Computed values

At the DFT-r2SCAN level, orthorhombic Si6TaW2 (Fmmm) shows a D(E) averaged from about 0.2 eV below to about 0.2 eV above EF of 0.245 states/eV per atom.

At the r2SCAN+SOC level, tetragonal Cu2Sc3 (I4/mmm) (at 4 GPa) shows a D(E) averaged from about 0.2 eV below to about 0.2 eV above EF of 1.063 states/eV per atom.

According to DFT-PBEsol, trigonal Pt2Se4Te2Ti (P-3m1) has a D(E) averaged from about 0.2 eV below to about 0.2 eV above EF of 0.434 states/eV per atom and a maximum atom-resolved spin moment of 0.000 μ_B.

According to DFT-PBEsol, Ni4LiSb (C2/m) has a D(E) averaged from about 0.2 eV below to about 0.2 eV above EF of 0.792 states/eV per atom, a GH of 67.59 GPa, a Hill Young's modulus EH of 177.2 GPa, a Poisson's ratio (Voigt–Reuss–Hill average) of 0.310, a polycrystalline longitudinal sound velocity of 5.386 km s⁻¹ and an aggregate shear-wave velocity VS of 2.824 km s⁻¹.